Be2Cd5STe6 (Cm)
functional: r²SCAN
Be-site bond distance averaged over the first neighbor shell: 2.411 Å